{"formula": "rhombohedral Pd3AuSb8", "sg": "R-3, No. 148", "xc": "HSE06", "remark": "doubtful: it includes the strain energy of another functional's geometry", "formation energy from the elements [eV/atom]": -0.35}
{"formula": "Ti5Se4", "sg": "I4/m", "xc": "HSE03", "calculated bandgap energy [eV]": 0.00}